Task: estimate the PBEsol result for Pt substituting for Ir in Sr5Ir3O12 (P-62m) (1 in 6).
Answer: energy of substitution 0.7 eV

Task: estimate the OFR2 result for Ge substituting for Si in Sc3Zn4Si2 (P31m) (1 in 6) (remark: doubtful: it includes the strain energy of another functional's geometry).
Answer: energy of substitution -0.1 eV

Task: estimate the vdW-DF-cx result for aluminum substituting for silicon in BaSiSe3 (C2/m) (1 in 8) (remark: doubtful: it includes the strain energy of another functional's geometry).
Answer: energy of substitution -0.2 eV

Task: estimate the SevenNet-l3i5 (machine-learned potential) result for Pt substituting for Ti (15-fold site) in Ti5Si3 (P63/mcm) (1 in 20).
Answer: energy of substitution 0.1 eV

Task: estimate the PBEsol result for antimony substituting for tellurium in ZrOTe (P4/nmm) (1 in 8) (remark: doubtful: it includes the strain energy of another functional's geometry).
Answer: energy of substitution 1.2 eV

Task: estimate the MACE-MPA-0 (machine-learned potential) result for In substituting for Au (site 1 of 2) in Pd12Au3Sb (P4/mmm) (1 in 6).
Answer: energy of substitution -1.6 eV

Q: What does PET-OMAD-S (machine-learned potential) give for tellurium substituting for selenium (site 1 of 2) in Pd3AgSe6 (R3) (1 in 24)?
A: The energy of substitution is 0.1 eV.

Task: estimate the r2SCAN result for barium substituting for strontium (next to 12 Al, 3 Ca and 1 Sr) in ordered Sr0.75Ca0.25Al2 (R3m) (1 in 12) (remark: doubtful).
Answer: energy of substitution 0.3 eV

Task: estimate the HSE06 result for selenium substituting for germanium (site 1 of 2) in germanium disulfide (GeS2) (Fdd2) (1 in 12).
Answer: energy of substitution 3.1 eV

Q: What does PET-OMAD-S (machine-learned potential) give for cadmium substituting for silver in Ba4AgIn (P4/mmm) (1 in 4)?
A: The energy of substitution is -0.3 eV.

Task: estimate the OFR2 result for silicon substituting for platinum in Cu3Au-type TiPt3 (1 in 24) (remark: doubtful: it includes the strain energy of another functional's geometry).
Answer: energy of substitution 1.7 eV

Task: estimate the PBEsol result for Sb substituting for Pd (site 2 of 2) in Pd2Al (Pnma) (1 in 16).
Answer: energy of substitution 1.5 eV

Q: What does r2SCAN+D4 give for Cu substituting for Cd in Mg2CdZnTe4 (Amm2) (1 in 4)?
A: The energy of substitution is 1.7 eV.

Task: estimate the r2SCAN result for lead substituting for indium in La2InGe2 (P4/mbm) (1 in 6).
Answer: energy of substitution 0.0 eV

Q: What does MACE-MPA-0+D3(BJ) (machine-learned potential) give for antimony substituting for sulfur in SnSSe (P63mc) (1 in 8)?
A: The energy of substitution is 1.5 eV.

Task: estimate the LDA result for bromine substituting for sulfur in CuAu-type copper indium sulfide (1 in 16) (remark: doubtful: it includes the strain energy of another functional's geometry).
Answer: energy of substitution 1.0 eV

Task: estimate the PBEsol result for germanium substituting for tin in SnInO4 (I-4m2) (1 in 5).
Answer: energy of substitution 0.0 eV

Q: What does HSE06 give for zirconium substituting for hafnium in Sc4Hf3TaN8 (R-3m) (1 in 6)?
A: The energy of substitution is 0.0 eV.

Q: What does MACE-MPA-0 (machine-learned potential) give for Rh substituting for Cu (site 1 of 2) in Cu3AsSe4 (I-42m) (1 in 12)?
A: The energy of substitution is 0.4 eV.

Task: estimate the PBEsol result for molybdenum substituting for platinum in L12 FePt3 (1 in 24) (remark: not the ground state; doubtful).
Answer: energy of substitution -0.3 eV

Q: What does MACE-MPA-0 (machine-learned potential) give for germanium substituting for antimony in Hf3Ti7Ga3Sb3 (P-62m) (1 in 6)?
A: The energy of substitution is -0.5 eV.

Task: estimate the r2SCAN result for iron substituting for silicon in BaCa2MgSi2O8 (P-3) (1 in 6) (remark: doubtful: the run may have ended in a false, metastable or unconverged electronic or spin state).
Answer: energy of substitution 6.4 eV

Task: estimate the PET-OMAD-S (machine-learned potential) result for Cd substituting for Al (site 1 of 3) in RuCu4Al10 (I4/mmm) (1 in 20).
Answer: energy of substitution 0.7 eV

Task: estimate the PBEsol result for potassium substituting for barium in Ba2SrGa (P4/mmm) (1 in 16).
Answer: energy of substitution 0.8 eV

Q: What does BEEF-vdW give for strontium substituting for lanthanum (6-fold site) in La3Pt9AlB2 (P-3m1) (1 in 6) (remark: doubtful: it includes the strain energy of another functional's geometry)?
A: The energy of substitution is 0.7 eV.

Q: What does r2SCAN+rVV10 give for tin substituting for germanium in GeSi11 (C222) (1 in 4) (remark: doubtful: it includes the strain energy of another functional's geometry)?
A: The energy of substitution is 0.5 eV.

Task: estimate the MACE-MPA-0 (machine-learned potential) result for nickel substituting for aluminum in chalcopyrite copper aluminum disulfide (I-42d) (1 in 8).
Answer: energy of substitution 2.4 eV

Q: What does r2SCAN give for platinum substituting for aluminum in silver aluminum sulfide (AgAlS2) (P3m1) (1 in 9)?
A: The energy of substitution is 2.8 eV.

Q: What does mBEEF give for phosphorus substituting for germanium (site 1 of 5) in Sn5Ge5Si2 (P3m1) (1 in 15) (remark: doubtful: it includes the strain energy of another functional's geometry)?
A: The energy of substitution is 0.4 eV.

Task: estimate the r2SCAN result for boron substituting for gallium (next to 4 Sb) in ordered In0.25Ga0.75P0.5Sb0.5 (P-4m2) (1 in 12).
Answer: energy of substitution 1.5 eV

Q: What does BEEF-vdW give for ruthenium substituting for iron in FeCoPt2 (Cmmm) (1 in 8) (remark: doubtful: it includes the strain energy of another functional's geometry)?
A: The energy of substitution is 1.0 eV.

Q: What does PBEsol give for Y substituting for La in La2Pd3AuAs4 (C222) (1 in 6)?
A: The energy of substitution is 0.8 eV.